DFT results

DFT-r2SCAN gives BaZrN2 (R-3m) (no spin) a density of 6.69 g/cm³, a cohesive energy of 5.67 eV/atom and a states at Fermi level of 0.03 per eV per atom.
rev-vdW-DF2 predicts that AgAuBr2Cl2 (C2/c) has a density of 5.68 g/cm³ and an energy above competing phases of -2 meV/atom.
r2SCAN+rVV10 predicts that NaLaO2 (#141) has a density of 4.96 g/cm³, an energy above competing phases of -63 meV/atom and a cohesive energy of 5.69 eV/atom.
r2SCANh gives Ba3Fe2RhO9 (R-3m) a density of 6.41 g/cm³.
DFT-r2SCAN predicts that Ba2Nb3O9 (#123) has a density of 5.86 g/cm³, a cohesive energy of 6.57 eV/atom and a states at Fermi level of 0.24 per eV per atom.
r2SCAN+rVV10 gives NaOH·H2O (#3) a density of 1.85 g/cm³, an energy above competing phases of 60 meV/atom and a cohesive energy of 3.55 eV/atom. As measured, NaOH(H2O)1 (orthorhombic, Pbca) has a density of 1.72 g/cm³.
DFT-PBE predicts that ZrP2 (#62) has a density of 5.05 g/cm³, a cohesive energy of 5.40 eV/atom and a states at Fermi level of 0.13 per eV per atom. Experiment gives it a density of 5.098 g/cm³ (X-ray).
r2SCAN+rVV10 gives pyrite-type MnSe2 a density of 5.48 g/cm³ and a cohesive energy of 3.59 eV/atom.
DFT-r2SCAN predicts that LiY4RhSi4 (#11) has a density of 4.74 g/cm³, an energy above competing phases of 20 meV/atom, a cohesive energy of 5.10 eV/atom and a states at Fermi level of 0.33 per eV per atom.
DFT-PBE predicts that CaMoN2 (I-42d) has a density of 4.81 g/cm³, an energy above competing phases of 363 meV/atom, a cohesive energy of 5.23 eV/atom and a states at Fermi level of 0.62 per eV per atom.
DFT-PBE predicts that CaB2O4 (#41) has a density of 2.61 g/cm³, an energy above competing phases of 18 meV/atom and a cohesive energy of 6.54 eV/atom. When CaB2O4 (calciborite, Pccn) is measured, the density is 2.88 g/cm³ (directly measured, natural mineral).
r2SCAN+rVV10 gives RbMn2CuAs2 (#129) a density of 5.40 g/cm³, an energy above competing phases of 73 meV/atom and a cohesive energy of 3.42 eV/atom.
DFT-r2SCAN predicts that TaWFeB2 (#65) has a density of 13.55 g/cm³, an energy above competing phases of -11 meV/atom, a cohesive energy of 7.15 eV/atom and a states at Fermi level of 0.34 per eV per atom.
DFT-r2SCAN predicts that Sr2Tl3Bi3 (#69) has a density of 9.16 g/cm³, an energy above competing phases of 38 meV/atom, a cohesive energy of 2.57 eV/atom and a states at Fermi level of 0.42 per eV per atom.
DFT-r2SCAN gives SmTaO4 (P2/c) a density of 8.50 g/cm³ and an energy above competing phases of -67 meV/atom. As measured, SmTaO4 (C2/c) has a density of 8.55 g/cm³ (X-ray diffraction).
DFT-r2SCAN gives Y2Pt3Cu14 (R-3m) a density of 10.09 g/cm³, an energy above competing phases of 77 meV/atom, a cohesive energy of 4.45 eV/atom and a states at Fermi level of 0.37 per eV per atom.
DFT-r2SCAN gives CdTi(BO3)2 (#148) a density of 4.57 g/cm³, an energy above competing phases of -11 meV/atom and a cohesive energy of 6.10 eV/atom.
DFT-r2SCAN gives Cs2SeF6 (#225) (NSP calculation) a density of 4.04 g/cm³ and a cohesive energy of 3.42 eV/atom.
r2SCAN+U predicts that LaPrFe2O6 (#26) has a density of 6.66 g/cm³ and an energy above competing phases of 0 meV/atom.
DFT-r2SCAN gives Yb2FeP2 (#194) a density of 7.94 g/cm³, a cohesive energy of 4.20 eV/atom and a states at Fermi level of 1.409 per eV per atom.
DFT-PBE gives wurtzite AlSb a density of 4.10 g/cm³, an energy above competing phases of 7 meV/atom and a cohesive energy of 3.23 eV/atom. In the lab, AlSb (F-43m) shows a density of 4.28 g/cm³. In the lab, AlSb (zincblende, F-43m) shows a cohesive energy of 694 kJ/mol, or 3.6 eV per atom (298 K, atomization enthalpy from thermochemical data).
DFT-PBE gives Hf4CuSi4 (#12) a density of 9.90 g/cm³, an energy above competing phases of -8 meV/atom, a cohesive energy of 6.02 eV/atom and a states at Fermi level of 0.36 per eV per atom.
DFT-PBE gives Ti2Rh (#140) a density of 6.63 g/cm³, an energy above competing phases of 188 meV/atom, a cohesive energy of 5.87 eV/atom and a states at Fermi level of 1.98 per eV per atom. In the lab, Ti2Rh (phase not stated) shows a density of 6.76 g/cm³.
r2SCAN+U predicts that Mn2OF2 (#122) has a density of 4.45 g/cm³ and an energy above competing phases of 26 meV/atom.